formula & system & functional & remark & result \\
\hline
gas-phase reaction Pt(CO)3(py) → Pt(CO)2(py) + CO & py: pyridine & a collision-limit estimate on CCSD(T)//PBE0-D3(BJ) & not checked against measurements; at the collision or kT/h limit & upper-bound log10 k(p→∞) at 300 °C, with k in s⁻¹ 13.1; upper-bound log10 k(p→∞) at 400 °C, with k in s⁻¹ 13.1 \\
amorphous In-Ga-Zn oxide (In:Ga:Zn = 3:1:1) & In atom (neighbours O at 2.10, 2.14, 2.20 and 2.28 Å; H at 1.81 Å; nearest metal Zn at 2.92 Å; 1.81 Å from the defect) at interstitial H (charge -1; as H on metal; nearest metals In at 1.8 Å, Ga at 1.9 Å, In at 2.8 Å, In at 3.0 Å and In at 3.2 Å) & LAK on r²SCAN geometries & such values missed their lab check, which had only other elements; a learned potential made the glass; usually not the lowest form at this charge & ¹¹⁵In C_Q -315 MHz; asymmetry parameter of the nuclear quadrupole interaction 0.30 \\